{"compound": "Ca2AlSi", "space_group": "Amm2", "system": "(010) surface, 15.5 Å film", "method": "r2SCAN", "avg. NN distance rNN [Å]": 2.814, "geometric slab thickness excluding atomic radii [Å]": 13.63, "smallest interatomic separation [Å]": 2.457}